## (0001) surface of β-Si3N4 terminated by NH2 (6.0 nm⁻²) and NH (6.0 nm⁻²), etch step (*N)2(*NH)Si(SH) + HF(g) + H2O(g) → (*N)2SiF(SH) + *NH2 + H2O(g) (HF breaking the Si-N back bond (to *NH), with H2O as the proton's relay), 1.50 nm² cell
r2SCAN+rVV10 results
remark: not checked against measurements; a proton is already shared or passed in the adsorbed state
energy of co-adsorption of both molecules prior to reaction (exothermic negative): -1.40 eV

## geminal-silanol-terminated α-quartz SiO2(0001) (9.7 OH nm⁻²), etch step (*O)2SiF(OH) + HF(g) + NH3(g) → (*O)2SiF2 + H2O(g) + NH3(g) (HF replacing OH, with NH3 as the proton's relay), 1.44 nm² cell
HSE06-D3(BJ)//r2SCAN+rVV10 with a ωB97M-V cluster correction results
remark: not checked against measurements; a proton is already shared or passed in the adsorbed state
energy of co-adsorption of both molecules prior to reaction (exothermic negative): -1.26 eV

## Ge(110):H (1 H per top Ge), etch step (*Ge)(*GeH)GeF2 + HF(g) + HF(g) → (*GeH)GeF3 + *GeH + HF(g) (HF breaking the Ge-Ge back bond, with a second HF as the proton's relay; once the site has reacted with 1 HF), 1.36 nm² cell
HSE06-D3(BJ)//r2SCAN+rVV10 with a ωB97M-V cluster correction results
remark: not checked against measurements
energy of co-adsorption of both molecules prior to reaction (exothermic negative): -0.74 eV
E(separated products) − E(separated reactants): -0.58 eV
reaction energy before product desorption (relative to isolated reactants): -0.89 eV
E_des of the gaseous product: 0.31 eV